When a Mo atom (in ClMoO2; bonded to 2 O and Cl, and to 2 O of the surface) of the adsorbed product of the step O-H* + MoO2Cl2 → O-MoO2Cl* + HCl on amorphous HfO$_2$ bearing 6.7 OH groups per square nanometer (adsorbed at a surface density of 0.84 × 10¹⁴ per cm²) is calculated with r2SCAN+rVV10 (remark: one small patch, and a learned potential made the glass; the product may have lower forms), the minimum bond distance r$_{min}$(Mo–O) is 1.68 Å, the largest bonded Mo–O distance is 1.79 Å, the internuclear distance of the molybdenum-chlorine bond is 2.45 Å, the shortest Mo(adsorbate)–O(surface) bond length is 1.79 Å, the maximum bond length r$_{max}$(Mo–O_surf) is 2.12 Å and the height relative to the topmost heavy atom of the surface before adsorption is 0.0 Å.
We ran r2SCAN+rVV10 on a surface Mo atom (bonded to 2 O and 10 Mo, and to Cl of the adsorbate; 1.1 Å below the adsorbate-free surface's top heavy atom) beside intact adsorbed TiCl4 on Mo(110), with half a layer of O in threefold hollows (2×1) (coverage 0.89 per nm²) (remark: partly dissociated, with a bond stretched by over 18%; at best metastable, as a reacted form is lower) and found that its minimum bond distance r$_{min}$(Mo–O) is 2.04 Å, its largest bonded Mo–O distance is 2.06 Å, its d$_{min}$(Mo–Mo) is 2.63 Å, its max. Mo-Mo bond distance is 3.15 Å and its Mo–Cl bond length to the adsorbate is 2.86 Å.